crystal; system; functional; work function [eV]
MgY3N; thin (10-10)-oriented layer, ≈8-Å-thick layer, film plane {211} in the underlying cubic frame, outermost Y exchanged for La; DFT-PBEsol; 2.64